formula	symmetry	functional	result
As$_2$BeGe	Pmc2$_1$, no. 26	DFT-r2SCAN	shear elastic modulus 58 GPa; tensile modulus 139 GPa
CdPtSc	Cmcm, no. 63	DFT-r2SCAN	theoretical density 10.34 g/cm³; formation energy with respect to competing phases 1 meV atom⁻¹; atomisation energy per atom 4.48 eV per atom; D(E$_F$) 0.59 per eV per atom
CaGeTe$_2$	Pmn2$_1$, no. 31	DFT-HSE06	calculated energy band gap 1.37 eV
(010) GeS$_5$Sc$_2$ surface	P-1, no. 2	DFT-r2SCAN	valence band maximum below the vacuum level 6.26 eV